Computed values

With AK13, we obtain for Ca8AuBi5 in I-4 a calculated widest band gap in the vicinity of the Fermi level of 1.129 eV and a calculated HOMO-LUMO gap of 1.129 eV.